crystal, symmetry, case, theory, theoretical min. direct gap [eV]
tetragonal hafnium titanate, "P-4m2, #115", keeping the HfZrO4 lattice, GW (G0W0@LDA), 3.720
rhombohedral Ag3NaCl2Br2, "R-3m, #166", P = 1 GPa, HSE06, 2.643